Calculated properties

According to r2SCAN on HSE06 geometries, Mn at the Sn position in rutile SnO2 (space group P42/mnm) (charge -1, spin 2, about C2h symmetry, nucleus: Sn with 6 O at 2.04 to 2.08 Å, 3.69 Å from the atom with the most spin, mean of 4 alike) (remark: the isotropic part lacks core polarization) has an isotropic ¹¹⁹Sn hyperfine coupling a of -46.9 MHz and an axial ¹¹⁹Sn hyperfine coupling b (A∥ = a + 2b) of -1.05 MHz.